DFT results

Cu6SnO8 (space group Fm-3m, no. 225) by PBEsol+DMFT => highest long-lived on-site d-electron moment in the paramagnetic (PM) phase 0.812 Bohr magnetons, largest instantaneous d-shell moment m_inst 0.927 Bohr magnetons
MnFe6 (space group C2/m, no. 12), uniaxial strain ∥ [010]: +2% by PBEsol+DMFT (remark: not the ground state) => highest long-lived on-site d-electron moment in the paramagnetic (PM) phase 0.704 Bohr magnetons, largest instantaneous d-shell moment m_inst 2.165 Bohr magnetons, quasiparticle mass enhancement 1.933
CoNi3 (space group I4/mmm, no. 139) by PBEsol+DMFT => highest long-lived on-site d-electron moment in the paramagnetic (PM) phase 1.260 Bohr magnetons, largest instantaneous d-shell moment m_inst 1.741 Bohr magnetons, quasiparticle mass enhancement 2.587
Ni3InSn2 (space group P6/mmm) by PBEsol+DMFT => highest long-lived on-site d-electron moment in the paramagnetic (PM) phase 0.049 Bohr magnetons, largest instantaneous d-shell moment m_inst 0.956 Bohr magnetons, quasiparticle mass enhancement 1.220
NbMo2Se4Te2 (space group P-6m2) by PBEsol+DMFT => highest long-lived on-site d-electron moment in the paramagnetic (PM) phase 0.274 Bohr magnetons, largest instantaneous d-shell moment m_inst 1.767 Bohr magnetons, quasiparticle mass enhancement 1.125
Gd2CoAl4Si2 (space group I4/mmm), +4.5% shear strain between [110] and [001] by PBEsol+DMFT => highest long-lived on-site d-electron moment in the paramagnetic (PM) phase 0.055 Bohr magnetons, largest instantaneous d-shell moment m_inst 1.291 Bohr magnetons, quasiparticle mass enhancement 1.047
Co5Pt4Ni (space group Pmmm, no. 47) by PBEsol+DMFT => highest long-lived on-site d-electron moment in the paramagnetic (PM) phase 1.198 Bohr magnetons, largest instantaneous d-shell moment m_inst 1.760 Bohr magnetons, quasiparticle mass enhancement 2.628
Co5Ge3 (space group Cmmm, no. 65) by PBEsol+DMFT => highest long-lived on-site d-electron moment in the paramagnetic (PM) phase 0.394 Bohr magnetons, largest instantaneous d-shell moment m_inst 1.437 Bohr magnetons, quasiparticle mass enhancement 1.608
V3Se2Te4 (space group P3m1, no. 156), in the unit cell of Mo3Se2Te4 by PBEsol+DMFT => highest long-lived on-site d-electron moment in the paramagnetic (PM) phase 0.762 Bohr magnetons, largest instantaneous d-shell moment m_inst 2.001 Bohr magnetons, quasiparticle mass enhancement 1.702
Ti4CrN5 (space group R-3m) by PBEsol+DMFT => highest long-lived on-site d-electron moment in the paramagnetic (PM) phase 2.270 Bohr magnetons, largest instantaneous d-shell moment m_inst 2.664 Bohr magnetons
Li3NbS3Se (space group R3m) by PBEsol+DMFT => highest long-lived on-site d-electron moment in the paramagnetic (PM) phase 0.061 Bohr magnetons, largest instantaneous d-shell moment m_inst 1.658 Bohr magnetons
MgCo2BiO6 (space group R3, no. 146), (0001)-plane biaxial strain: -3% by PBEsol+DMFT => highest long-lived on-site d-electron moment in the paramagnetic (PM) phase 0.424 Bohr magnetons, largest instantaneous d-shell moment m_inst 1.323 Bohr magnetons, quasiparticle mass enhancement 1.363
Mg4Co (space group Ibam) by PBEsol+DMFT => highest long-lived on-site d-electron moment in the paramagnetic (PM) phase 0.584 Bohr magnetons, largest instantaneous d-shell moment m_inst 1.365 Bohr magnetons, quasiparticle mass enhancement 1.987
Ni2Co3In3 (space group P-62m, no. 189) by PBEsol+DMFT => highest long-lived on-site d-electron moment in the paramagnetic (PM) phase 1.129 Bohr magnetons, largest instantaneous d-shell moment m_inst 1.667 Bohr magnetons, quasiparticle mass enhancement 3.535
Hf4NbN4 (space group I4/m) by PBEsol+DMFT => highest long-lived on-site d-electron moment in the paramagnetic (PM) phase 0.139 Bohr magnetons, largest instantaneous d-shell moment m_inst 1.664 Bohr magnetons, quasiparticle mass enhancement 1.050
Tl2RhF6 (space group Fm-3m, no. 225), uniaxial ε_[110] = -3%, ε⊥ = 0 by PBEsol+DMFT => highest long-lived on-site d-electron moment in the paramagnetic (PM) phase 0.042 Bohr magnetons, largest instantaneous d-shell moment m_inst 0.929 Bohr magnetons, quasiparticle mass enhancement 1.007